compound, space group, system, theory, result
Ca2MgSbN, P4/mmm, holes, HSE06+SOC, thermoelectric power at 600 K and a carrier density of 1e+18 cm⁻³ 34 μV/K; thermoelectric power at 600 K and a carrier density of 1e+19 cm⁻³ 113 μV/K; thermoelectric power at 600 K and a carrier density of 1e+20 cm⁻³ 87 μV/K
HfSnO4, I4_1md, electrons as charge carriers, r2SCAN+SOC, thermoelectric power at 600 K and a carrier density of 1e+18 cm⁻³ -450 μV/K; thermoelectric power at 600 K and a carrier density of 1e+19 cm⁻³ -256 μV/K; thermoelectric power at 600 K and a carrier density of 1e+20 cm⁻³ -96 μV/K
Ba2SrSeO6, Fm-3m, holes, HSE06+SOC, thermoelectric power at 600 K and a carrier density of 1e+18 cm⁻³ 836 μV/K; thermoelectric power at 600 K and a carrier density of 1e+19 cm⁻³ 638 μV/K; thermoelectric power at 600 K and a carrier density of 1e+20 cm⁻³ 439 μV/K; thermoelectric power at 600 K and a carrier density of 1e+21 cm⁻³ 241 μV/K
Sr6TeSe5, C2/m, electrons, r2SCAN+SOC, thermoelectric power at 600 K and a carrier density of 1e+18 cm⁻³ -579 μV/K; thermoelectric power at 600 K and a carrier density of 1e+19 cm⁻³ -382 μV/K; thermoelectric power at 600 K and a carrier density of 1e+20 cm⁻³ -193 μV/K; thermoelectric power at 600 K and a carrier density of 1e+21 cm⁻³ -54 μV/K